First-principles data

Formula	Space group	Theory	DOS near E$_{F}$ (about ±0.2 eV) [states/eV per atom]
Sr4AuCu3	Pmm2	r2SCAN	0.529